Calculated properties

According to LDA, the LaAuGaAl2 (1 0 0) surface [No. 44] (thickness t = 4.3 Å) (remark: doubtful) has an electronic density of states near the Fermi level (within about 0.2 eV) of 0.614 states/eV per atom. At the HISS level, the HfNb2Ga2 (1 0 0) surface [No. 127] (thickness t = 10.5 Å) shows an electronic density of states near the Fermi level (within about 0.2 eV) of 0.686 states/eV per atom. At the r2SCAN+SOC level, the Ru3Ir (11-20) surface [No. 187] (thickness t = 8.1 Å) shows an electronic density of states near the Fermi level (within about 0.2 eV) of 1.347 states/eV per atom. According to vdW-DF-cx, the (100) surface of TaCo2Ni [I-4m2] (9.0 Å film) has an electronic density of states near the Fermi level (within about 0.2 eV) of 1.252 states/eV per atom, a spin polarization ratio near the Fermi energy of -36.38 % and a largest atomic spin magnetic moment of 1.403 Bohr magnetons. At the HSE level, a (11-20) slab of SrPtAs (slab thickness of about 11 Å, surface indexed in the ordered cell) shows an electronic density of states near the Fermi level (within about 0.2 eV) of 0.286 states/eV per atom. At the r²SCAN level, the (010) surface of La2RuFeSi4 [Amm2] (10.5 Å film) (remark: doubtful) shows an electronic density of states near the Fermi level (within about 0.2 eV) of 0.424 states/eV per atom, a spin polarization ratio near the Fermi energy of -7.00 % and a largest atomic spin magnetic moment of 2.495 Bohr magnetons. At the SCAN+rVV10 level, the (010) surface of Sc6Se2S3 [C2/m] (16.4 Å film) shows an electronic density of states near the Fermi level (within about 0.2 eV) of 0.545 states/eV per atom. According to r²SCAN, the (100) surface of CrAu8 [I4/mmm] (8.6 Å film) has an electronic density of states near the Fermi level (within about 0.2 eV) of 0.340 states/eV per atom, a spin polarization ratio near the Fermi energy of 18.47 % and a largest atomic spin magnetic moment of 3.923 Bohr magnetons. According to LDA, a 2D form of TaPtS2Se2 [No. 8] (4 layers thick) has an electronic density of states near the Fermi level (within about 0.2 eV) of 0.575 states/eV per atom. At the HSE level, the Sc2ZrN3 (0 0 1) surface [No. 71] (thickness t = 4.8 Å) shows an electronic density of states near the Fermi level (within about 0.2 eV) of 0.238 states/eV per atom. At the r2SCAN+rVV10 level, the SrPdAuSi2 (1 0 0) surface [No. 119] (thickness t = 8.7 Å) shows an electronic density of states near the Fermi level (within about 0.2 eV) of 0.545 states/eV per atom. At the HSE level, the Mn5Co6Si (0 0 1) surface [No. 71] (thickness t = 5.9 Å) shows an electronic density of states near the Fermi level (within about 0.2 eV) of 0.177 states/eV per atom, a spin polarization ratio near the Fermi energy of 37.12 % and a largest atomic spin magnetic moment of 3.981 Bohr magnetons. At the r²SCAN level, the AuAgIn4 (1 0 1) surface [No. 123] (thickness t = 3.8 Å) shows an electronic density of states near the Fermi level (within about 0.2 eV) of 0.395 states/eV per atom. At the r²SCAN level, the Sc6PtTe2 (10-10) surface [No. 189] (thickness t = 6.7 Å) shows an electronic density of states near the Fermi level (within about 0.2 eV) of 1.189 states/eV per atom. At the r²SCAN level, CoCu3 [No. 187] shows an electronic density of states near the Fermi level (within about 0.2 eV) of 0.498 states/eV per atom, a mean Fermi velocity ⟨vF⟩ of 5.523 10⁵ m/s, a spin polarization ratio near the Fermi energy of -37.82 %, a Hill-averaged shear modulus GH of 62.80 GPa, a VRH-averaged elastic modulus E of 167.8 GPa and an elastic constant C11 of 272.1 GPa. According to LDA, the IrIn2 (1 1 0) surface [No. 225] (thickness t = 6.7 Å) (remark: doubtful) has an electronic density of states near the Fermi level (within about 0.2 eV) of 0.500 states/eV per atom.